Simulation summary

| Crystal | Space group | Case | Functional | Remark | Result |
|---|---|---|---|---|---|
| GaAs | - | Ta-for-Ga substitution (TaGa), spin-1/2 center with net charge +1 and nearly D2d geometry | DD-PBE0 on HSE06 geometries | - | net spin on all the As atoms 0.10 electrons; net spin on all the Ga atoms 0.15 electrons; net spin on all the Ta atoms 0.75 electrons |
| hydroxylated monoclinic HfO2(-111), with 2.3 terminal OH, 2.3 bridging OH and 2.3 H2O per nm² | - | reaction O-H* + SiH2(NEt2)2 → O-SiH2(NEt2)* + HNEt2 (first ligand exchange), 1.31 nm² cell | RPBE//r2SCAN+rVV10 | not checked against measurements; other bonds change too | reaction energy (from the separated reactants to the separated products) 0.17 eV; reaction energy (from the separated reactants to the adsorbed products, before desorption) 0.43 eV; desorption energy of the gaseous product -0.27 eV |
| unpassivated silicon (100) in the p(2×2) tilted-dimer structure | - | N atom (in C6H18N3Ti; bonded to 2 C and Ti, and to Si of the surface) of the adsorbed product of the step Ti(NMe2)4 → Ti(NMe2)3* + NMe2*, adsorbed at an areal density of 0.85/nm² | PBEsol ΔSCF on r2SCAN+rVV10 geometries | its lab check passed, but had no case like this; the product may have lower forms | core-level N 1s binding energy (from the vacuum level of the adsorbate-free surface, calibrated to one measured line) 404.64 eV |
| tetragonal SrTiO3 | I4/mcm | Al on Ti's site next to a vacancy of O, charge +2, spin 1/2, on the O site with 4 Sr and 2 Ti at a mean 2.49 Å, about C1 symmetry, nucleus: O with 1 Al at 1.85 Å, 1 Ti at 1.93 Å and 3 Sr at 2.74 to 2.85 Å, 2.64 Å from the atom with the most spin, mean of 2 alike | r2SCAN on HSE06 geometries | some of the distortion may be the host's own; in a test radical the isotropic part was over 25% off the all-electron value | isotropic ¹⁷O hyperfine coupling a -2.42 MHz; axial ¹⁷O hyperfine coupling b (A∥ = a + 2b) -3.90 MHz |